Computed values

With r²SCAN+rVV10, we obtain for the band of the antisymmetric C-H stretch of CH3 bonded to C (5 modes per cell) at the reacting site after the step N-H* + Hf(NEtMe)4 → N-Hf(NEtMe)3* + HNEtMe on α-cristobalite SiO2(101) slab bearing 4.9 NH2 per square nanometer of surface (lateral cell size 1.6 nm²) (remark: one of several forms of this termination; the product may have lower forms) an average length of the stretching bonds of 1.094 Å and a Cartesian force constant of the bonded pair projected onto the bond axis of 29.6 eV/Å².
With DFT (PBEsol), we obtain for the band of the antisymmetric Ge-H stretch of GeH3 bonded to Si (2 modes per cell) at the reacting site after the step GeH4(g) → GeH3* + H* (at two neighbouring top atoms (bare Si and bare Si)) on Si(111) slab with H atoms on the remaining surface sites (lateral cell size 1.2 nm²) (remark: the product may have lower forms) an average length of the stretching bonds of 1.536 Å.